Calculated properties

Crystal & Space group & Case & Functional & Remark & Result \\
\hline
hydrolysis of the Si–Cl bond in Si(SiH3)3–Cl (a cluster model of halogen-etched silicon) in aqueous solution & - & no additional explicit H2O molecules, 1 mol/L etchant, direct route without an adduct & ωB97M-V/SMD//B3LYP-D4 & this method missed its lab check & gas-phase electronic term ΔE‡_gas of the Gibbs energy of activation at 25 °C 85.5 kJ mol⁻¹; continuum solvation contribution to the Gibbs energy of activation at 25 °C -16.7 kJ mol⁻¹; zero-point correction to the Gibbs free energy barrier at 25 °C 9.0 kJ mol⁻¹; ΔH‡_thermal (25 °C, excl. ZPE) -2.9 kJ mol⁻¹; entropic contribution (−TΔS‡) to the Gibbs free energy of activation at 25 °C 29.7 kJ mol⁻¹ \\
gaseous ZnEt(NHtBu) & - & name: (tert-butylamido)(ethyl)zinc & binary-encounter-Bethe (BEB) theory on G0W0 levels//ωB97X-D3(BJ) & not checked against measurements & position of the maximum in the electron ionisation cross-section 78 eV \\
α-quartz silicon(IV) oxide & - & vacancy-sulfur pair (V_Si–S_O), lowest-energy configuration for each charge state & DD-r2SCAN & not checked against measurements & V_rel (q = +2, EF = VBM) -6.0 Å³; relaxation volume in charge state +2 with the Fermi level at the conduction band minimum 35.3 Å³; change in formation energy per unit tensile biaxial strain in the (001) plane for charge state +2 with the Fermi level at the valence band maximum 20 meV/%; minimum ∂E_form/∂ε over orientations, uniaxial tension along [100] with lateral relaxation, charge state +2, Fermi level at Ev -30 meV/%; max. dE_f/dε over orientations (uniaxial stress ∥ [100], tensile ε > 0, q = +2, EF = E_VBM) 58 meV/% \\
aqueous conversion of [Zr(C2H4NO2)(OH)2(H2O)3]⁺ (pentagonal bipyramidal, singlet, ligand bound by 1 amine N and 1 carboxyl O) to [Zr(C2H5NO2)(OH)3(H2O)2]⁺ (octahedral, singlet, ligand bound by 1 carboxyl O, protonated at amine N) & - & balanced by liquid water; ligand, in any protonation state: glycinate & PBE0-D3(BJ)/SMD//B3LYP-D4 with no outer waters & not checked against measurements & ΔG° at 25 °C -3.2 kJ mol⁻¹ \\
Pca2₁ HfO2 with 6.25% Sn on the cation sites & - & lattice-matched to the polar phase's (001) plane under +2% biaxial strain, own minimum-energy orientation, cation disorder from a single Hf30Sn2O64 SQS & r²SCAN & not checked against measurements & relative energy (polar Pca2_1 film = 0) -14.2 meV per formula unit \\
amorphous Ga-Zn oxide (Ga:Zn = 1:2) & - & Zn atom (bonded to 4 O; 3.43 Å from the defect) at an O vacancy holding one H (charge -1; as H on metal; the missing O was bonded to 1 Ga and 3 Zn; nearest metals Zn at 1.3 Å, Ga at 1.7 Å, Zn at 2.0 Å, Zn at 2.1 Å and Zn at 3.2 Å) & LAK on r2SCAN geometries & such values missed their lab check; a learned potential made the glass; it may ionize in a larger cell; metals trap two of the electrons, and in HSE06 such forms are almost never as stable as charge +1 & ⁶⁷Zn NMR quadrupolar coupling parameter C_Q 19.1 MHz \\
AlAs (aluminium arsenide) & F-43m & Zn interstitial at the Al-core 90° Shockley partial dislocation, Burgers vector 1/6⟨112⟩, line along ⟨110⟩, glide plane (111), core structure: glide set, with the double-period reconstruction, one defect per 16.1 Å of line & HSE06 on r2SCAN geometries & not checked against measurements & most stable charge state at the dislocation core with the Fermi level at mid-gap 2 e; equilibrium charge state q in the bulk for EF = E_VBM + Eg/2 2 e; charge transition level ε(+2/0) in the bulk, relative to the VBM 1.34 eV \\
alpha-gallium sesquioxide & - & cerium incorporated on the gallium sublattice & r²SCAN & - & dNN(Ce–O) at q = +1 2.11 Å; cerium displacement from the lattice site in the +1 charge state 0.29 Å \\
NbN (niobium(III) nitride) & P-6m2 & iron incorporated on the niobium sublattice & RPBE on r2SCAN geometries & not checked against measurements & Fe impurity formation energy, referenced to bulk Fe and bulk Nb 2.56 eV \\
γ-InSe (R3m) with Cd on 2% of the In sites (3.4×10²⁰ cm⁻³) & - & bulk layered crystal, periodic array of neutral dopants, site beside 3 Se and 1 In (in its layer's upper half, along z), at the undoped r2SCAN+rVV10 lattice, site symmetry 3m, no spin-orbit coupling & r2SCAN on r2SCAN+rVV10 geometries & not checked against measurements; another form is close in energy, and other methods may prefer it & energy of the VBM above the Fermi level for the undoped host at the same hole concentration, assuming rigid bands 0.239 eV; N(EF) of the undoped host with rigid bands at the same hole concentration 2.4e+21 per eV per cm³ \\
wz-AlN with O impurities on 6.25% of anion lattice sites, compensated by vacancies on 2.08% of cation lattice sites & - & (0001) film at +3% biaxial strain, Al47N45O3 cell, uniform polarization reversal through the layered hexagonal structure & r2SCAN+rVV10 & not checked against measurements & transition-state energy for polarization switching, relative to the initial polar state 194.3 meV per formula unit; total energy change on polarization reversal with the dopant configuration frozen 0.0 meV per formula unit \\
zinc-blende indium monophosphide & - & copper incorporated on the indium sublattice, spin magnetic moments of 1 and 0 μB in charge states -1 and -2, respectively & r²SCAN & such values missed their lab check & Franck–Condon energy EFC in final charge state -1, from the ground-state geometry of initial charge state -2 0.09 eV; Huang–Rhys factor in charge state -1, starting from the geometry of charge state -2 5.5; ħΩ (charge -1, -1/-2 configuration coordinate) 12 meV; Franck–Condon energy EFC in final charge state -2, from the ground-state geometry of initial charge state -1 0.10 eV; Huang–Rhys factor in charge state -2, starting from the geometry of charge state -1 5.9; ħΩ (charge -2, -1/-2 configuration coordinate) 13 meV \\
uncovered (111) face of copper & - & F atom (bonded to S; F-S 1.69 Å; one of 2 alike) of intact adsorbed SF4, surface coverage 1.14 nm⁻² & r2SCAN ΔSCF on r2SCAN+rVV10 geometries & its lab check passed, but had no case like this & F 1s BE (vs. EF, one-point calibration to experiment) 685.01 eV \\
HCOOH* → CHOH* + O* on Mo(110) precovered with 2.7 CH2CHCH2/nm² & - & simulation cell of 1.12 nm² in the surface plane & r2SCAN+rVV10//rev-vdW-DF2 & not checked against measurements; an adsorbed state may be short-lived & reaction energy at infinite separation of the adsorbed species -1.28 eV \\
β-Si3N4(10-10) (4.5 NH2/nm², 4.5 NH/nm²) & - & Cl atom (bonded to Si; one of 4 alike) of intact adsorbed SiCl4, surface coverage 0.76 nm⁻² & HSE06 ΔSCF on r2SCAN+rVV10 geometries & not checked against measurements & Cl 2p3/2 core-level shift (CLS) from the line of Cl bound to Si in gas-phase SiCl4 -4.30 eV \\
ZrN(100) surface carrying 1.2 adsorbed hydrogen atoms per nm², with no adsorbates beforehand & - & reaction H(g) → H(surface), lateral cell area of 0.84 nm² & rev-vdW-DF2//r2SCAN+rVV10 & not checked against measurements & mean reaction energy between zero coverage and this coverage -2.52 eV \\